First-principles data

1. NaBaSnTaO6 (P42/mmc): HSE06 theoretical E_gap 5.48 eV
2. γ′-V₂O₅, (100) slab: r2SCAN surface energy 0.25 J/m^2
3. Li4Zn3S5 (R3m), (0001) surface: r2SCAN (remark: may be polar) surface energy 0.66 J/m^2
4. KTeO3F (P21/c), (001) surface: r2SCAN+rVV10 ionization energy 6.56 eV
5. Ru₂Al₂Si (I4/mmm), (110) slab: r2SCAN vacuum work function 4.74 eV
6. Zr₃In₂N₂ (R-3m): r2SCAN net magnetization 0.00 μB per atom
7. AlF₃ (P1): HSE06 theoretical E_gap 9.28 eV [experimental value: AlF3 (R-3c): band gap 11.0 eV (approximate value)]
8. K₂HF (R-3m): r2SCAN mean atomic volume 20.4 Å³ per atom
9. Ra₅PS₃ (Cm): r2SCAN+rVV10 net magnetization 0.00 μB per atom
10. SrCd2As6O18 (R-3m): r2SCAN+rVV10 shear modulus 65 GPa, modulus of elasticity 170 GPa
11. BeWO₄ (F-43m): a fit to the RPA's screening (on r2SCAN's bands) range-separation parameter of the model dielectric function 1.18 Å⁻¹
12. Sr₃LaAl₈ (Cmcm), nitrogen interstitial defect (Nᵢ): r2SCAN binding energy for single-N insertion 1.85 eV, change in cell volume induced by one extra nitrogen atom 8.1 Å3, Δμ_tot of the cell upon incorporation of a single N atom -1.49 Bohr magnetons
13. SnGe9 (P-1): the study of doping limits (r2SCAN+rVV10, against HSE06's band edges) n-type doping limit below the CBM -0.43 eV, p-type doping limit relative to the valence band maximum -1.57 eV
14. MoSiO5 (P2/c): r2SCAN+U+rVV10 net magnetization 0.00 μB per atom
15. Sn₁₂Ge₂IrTaO₃₂ (Fmmm): HSE06 net magnetization 0.00 μB per atom
16. YThAsTe₂ (P2₁/m): r2SCAN+rVV10 ΔEf -1.50 eV/atom